Simulation summary

When TiNi12Sb3 (P4/mmm) is calculated with DFT (r2SCAN), the a-axis lattice constant is 3.671 Å and the unit-cell parameter c is 14.57 Å.
When ZrTi2MoGe8 (C222) is calculated with PET-OMAD-S (machine-learned potential), the transverse elastic wave velocity in the polycrystal is 3.441 km/s and the ΘD (elastic) is 450.9 K.
When a neutral vacant oxygen site (Va_O) (next to 2 H) in CaH4SeO6 (C2/c) (24-atom supercell) is calculated with DFT (r2SCAN), the calculated largest Eg near the Fermi energy is 5.003 eV and the calculated energy gap between occupied and unoccupied states is 5.003 eV.
When a lanthanum-for-yttrium substitution (La_Y) (next to 2 Al, 10 Y and 1 Zn) in Y8ZnAl2 (P-1) (on 1 of 24 sublattice sites) is calculated with hybrid DFT (HSE06), the near-Fermi-level density of states (DOS, window half-width ≈ 0.4 eV) is 0.771 states/eV per atom.